Calculated properties

crystal  space group  system  functional  remark  surface energy [J/m²]
B6N3As2P  P31m  (10-10) surface, 4.5 Å film  PBEsol  doubtful: it includes the strain energy of another functional's geometry  0.06